Simulation summary

An O atom (neighbours Zn at 2.02 Å (which has 3 O), Zn at 2.08 Å (3 O), In at 2.16 Å (5 O), In at 2.16 Å (5 O); 2.65 Å from the defect) at an O vacancy holding two H (charge +1; as two H on metals; the missing O was bonded to 1 In and 3 Zn; nearest metals Zn at 1.8 Å, In at 2.0 Å, Zn at 2.1 Å, Zn at 3.0 Å and Zn at 3.1 Å) in amorphous InGaZnO4 with a low mass density of 4.75 g cm⁻³ was studied in LAK on r2SCAN geometries (remark: a learned potential made the glass; the structure isn't a minimum in HSE06; this form is never the stable one in HSE06), where its Ns↑ − Ns↓ in the atom's PAW sphere equals 0.001 electrons and its p-projected spin density integrated over the atomic PAW sphere equals 0.027 electrons.
A Ga atom (neighbours O at 1.78, 1.88, 1.91 and 1.94 Å; nearest metal Ga at 2.79 Å; 1.91 Å from the defect) at an O vacancy (charge +1; the missing O was bonded to 3 Ga; nearest metals Ga at 1.8 Å, Ga at 1.8 Å, Ga at 1.9 Å, Ga at 3.4 Å and Ga at 3.5 Å) in amorphous Ga2O3 was studied in LAK on r2SCAN geometries (remark: a learned potential made the glass; this form is never the stable one in HSE06), where its Ns↑ − Ns↓ in the atom's PAW sphere equals 0.000 electrons, its p-projected spin density integrated over the atomic PAW sphere equals 0.003 electrons and its on-site d spin population (PAW sphere) equals 0.008 electrons.